{"formula": "ordered Mg0.5Cd0.5B12C2", "sg": "Imm2, No. 44", "xc": "r2SCAN", "net moment [μB per atom]": 0.00}
{"formula": "Y3Mg", "sg": "R-3m, No. 166", "xc": "r2SCAN", "remark": "the magnetic order is undecided", "net moment [μB per atom]": 0.49}
{"formula": "NaLi2BaYCd2Sb4", "sg": "P21/m, No. 11", "xc": "r2SCAN", "net moment [μB per atom]": 0.00}
{"formula": "ordered Hf0.5Ti0.5B2", "sg": "Immm, No. 71", "xc": "r2SCAN", "net moment [μB per atom]": 0.00}
{"formula": "MgGa2GeSb4", "sg": "I-42m", "xc": "r²SCAN+rVV10", "net moment [μB per atom]": 0.00}
{"formula": "LiTaIrIn", "sg": "F-43m, No. 216", "xc": "r2SCAN", "net moment [μB per atom]": 0.00}
{"formula": "ScSnTe", "sg": "P4/nmm", "xc": "r2SCAN", "net moment [μB per atom]": 0.00}
{"formula": "β-FeB4O7", "xc": "r²SCAN+U", "net moment [μB per atom]": 0.00}
{"formula": "AcP", "sg": "P63/mmc", "xc": "r2SCAN", "net moment [μB per atom]": 0.00}
{"formula": "CoMn3N4", "sg": "Cmmm", "xc": "r2SCAN", "net moment [μB per atom]": 0.00}
{"formula": "Ta6O", "sg": "C2/c, No. 15", "xc": "r2SCAN", "net moment [μB per atom]": 0.00}
{"formula": "MnFeNS", "sg": "Pna21, No. 33", "xc": "r2SCAN", "net moment [μB per atom]": 0.00}